DFT results

1,3-C6H8 on CO-precovered Ru(0001) (7.9 nm⁻²), 1.02 nm² cell, chd: 1,3-cyclohexadiene by rev-vdW-DF2 (remark: this method missed its lab check on clean surfaces) → ΔE_ads (negative for stable adsorption) -1.83 eV, adsorption energy difference from the bare surface (positive if weaker) 0.64 eV
(Mg, Ti) co-doped layered hexagonal GaN with 8.33% Mg and 8.33% Ti on the cation sites, layers held flat, 0% biaxial strain relative to the wurtzite phase's (0001) plane, one Ga40Mg4Ti4N48 SQS cell by r²SCAN+rVV10 → effective coordination of N atoms 3.2, mean bond length at N sites 1.866 Å
Si(100)-(2×1), with one F on each dimer atom, etch step (*O)(*Si)(*SiF)SiF + F(g) → (*O)(*SiF)SiF2 + *Si• (F• breaking the Si-Si back bond; O inserted in one of its back bonds), 1.18 nm² cell by HSE06-D3(BJ)//r²SCAN+rVV10 (remark: not checked against measurements; its electronic state is in doubt) → energy of the product relative to the separated reactants -4.21 eV
fluorinated α-Al2O3(0001) with 15.3×10¹⁴ F/cm², ligand transfer F* + CH3COCl → Cl* + CH3COF, which hands Cl to a top Al atom (originally bonded to 3 O and 3 F), periodic surface cell, 1.37 nm² in area by RPBE//r²SCAN+rVV10 (remark: r2SCAN+rVV10 missed its lab check on barriers; a higher saddle may lie on the way; a surface atom is also pulled from its site; the product has a lower form; the products lie above the transition state; the saddle covers only part of the step) → maximum energy climb along the path through desorption, from any state to a later one 2.04 eV
decomposition of TaBr5* to TaBr4* + Br* over aluminum-terminated Al3Ta(110) with preadsorbed hydrogen (17.2 atoms/nm²), slab area 1.4 × 10⁻¹⁴ cm² per cell by r²SCAN+rVV10//rev-vdW-DF2 (remark: the same calculation in rev-vdW-DF2 missed its lab check on clean surfaces' barriers; the saddle has no imaginary mode on a rigid slab; the surface itself rearranges; the layer rearranges into a higher form than its reference, and a lower one may exist; the search may have missed a lower arrangement of the layer; may include a further rebuilding of the surface; any barrier to entering the layer is left out; the saddle is mainly another motion than the bond's breaking) → E_TS relative to the gas-phase reactant -1.33 eV
sublimation 1/2 In2(C12H27O4Si)2(Me)4(s) → InC14H33O4Si(g) (C12H27O4Si has SMILES CC(C)(C)O[Si]([O-])(OC(C)(C)C)OC(C)(C)C), molecular crystal, space group Pnn2, 2 formula units per primitive cell, hypothetical packing copied from the Al analogue by rev-vdW-DF2 (remark: this method missed its lab check on differences between like compounds; the real compound may be bridged, and far less volatile; this functional's sublimation energies depend on the pseudopotentials) → static sublimation energy without vibrational contributions 162.0 kJ/mol, estimated sublimation enthalpy ΔH_sub at 298 K (static ΔE_sub − 2RT) 157.1 kJ/mol
gas-phase dissociative electron attachment e⁻ + Mg(NH2)(NHtBu) → Mg(NHtBu)⁻ + NH2 by r²SCAN-D4//ωB97X-D3(BJ) (remark: not checked against measurements) → reaction threshold energy from thermochemistry at 0 K 2.38 eV
AlSc in Pm-3m, suspended (111)-oriented film, 3.02 nm in thickness,, 31 atomic layers, Al-terminated on both sides, T = 300 K, transport along [1-21] by PBEsol on rescaled r²SCAN geometries (remark: not checked against measurements) → ballistic conductance per unit width 9.31 G₀/nm, Sharvin conductance per unit cross section G_Sh/A 0.241 ×10¹⁵ S/m², ballistic conductance per unit area normalised by its bulk value 0.638, CRTA conductivity divided by the bulk value at identical τ 0.432
ZnMgSe2 in P-4m2, Au substituting for Mg, atomically ordered alloy by DD-RSH-CAM (remark: a lower state may be missing; this method missed its lab check on levels) → luminescence band width at room temperature for capture of an electron by the defect with charge 0 0.30 eV
TaC in Fm-3m, free-standing 1.11 nm thick (110) film, 7 atomic layers by PBEsol on rescaled r²SCAN geometries (remark: not checked against measurements) → formation energy per atom relative to the parent bulk crystal at 0 K 0.447 eV/atom, (E − E_bulk)/A at 0 K (A the nominal surface area) 3.59 J/m2
amorphous multicomponent oxide with In, Ga and Zn cations in a mole ratio of 2:1:2, nearest metal to an H on metal at an O vacancy holding one H (charge -1; with two electrons trapped on metals) by LAK ΔSCF on r²SCAN geometries (remark: not checked against measurements; a learned potential made the glass; some sites may ionize in a larger cell; most sites are probably less stable than at charge +1) → 1σ spread of the Zn 2p core-level binding-energy shift over 7 sites where that atom is Zn 0.20 eV
CH2C(O)CHCCH adsorbed on the (100) facet of NiAl with Al as the terminating layer by optB88-vdW//rev-vdW-DF2 (remark: the same calculation in rev-vdW-DF2 missed its lab check) → reaction energy to form it from the gases CH4, H2O and H2 3.04 eV